crystal & symmetry & case & functional & remark & result \\
\hline
trigonal ThMg$_{2}$Si$_{2}$ & P$\bar{3}$m1 & - & r²SCAN & - & cell volume per atom 23.7 Å³ per atom \\
tetragonal VSb$_{2}$ & I4/mcm & no spin & r²SCAN & - & volumetric mass density 8.11 g/cm^3; E$_{coh}$ 3.29 eV per atom; D(E$_{F}$) 0.754 per eV per atom \\
Cr2(TeO3)3 & P63/m & - & r²SCAN & - & volumetric mass density 3.90 g/cm^3; energy above the convex hull of competing phases 1 meV atom⁻¹; E$_{coh}$ 4.36 eV per atom \\
orthorhombic CaSiN$_{2}$ & P2$_{1}$2$_{1}$2$_{1}$ & - & HSEsol & - & formation enthalpy -1.42 eV per atom \\
monoclinic HfNb$_{4}$C$_{3}$NH & Cm & - & r²SCAN & - & formation enthalpy -0.84 eV per atom \\
Cs3PbLa4Ta5O21 & P1 & - & r²SCAN & - & cell volume per atom 17.9 Å³ per atom \\
orthorhombic Ra$_{2}$InSb$_{2}$F & P2$_{1}$2$_{1}$2$_{1}$ & - & r2SCAN+rVV10 & - & shear modulus μ 17 GPa; E-modulus 43 GPa \\
(0001)-oriented trigonal Ti$_{2}$W surface & P$\bar{3}$m1 & - & r²SCAN & - & E$_{surf}$ 2.33 J m-2 \\
cubic LuScC & F$\bar{4}$3m & O in dilute solid solution & r²SCAN & - & ΔH$_{sol}$(O on C site) -6.52 eV; solution energy of O on the C site at saturation 0.33 eV; volume change per O atom substituting for C -8.0 Å^3 \\
(100)-oriented monoclinic Ni$_{3}$Cu$_{2}$ surface & C2/m & - & RPBE & - & adsorption energy of intact H$_{2}$O (RPBE) -0.15 eV \\
orthorhombic TaW$_{3}$Ir$_{4}$ & Pmm2 & slab: large & r²SCAN & −0.97 eV on another face & H$_{2}$O adsorption energy using the regularized-restored SCAN (r²SCAN) functional -0.47 eV \\
LaGeSe3 & P21/c & - & HSE & - & theoretical minimum direct band gap 2.50 eV; theoretical band gap including spin-orbit coupling 2.24 eV \\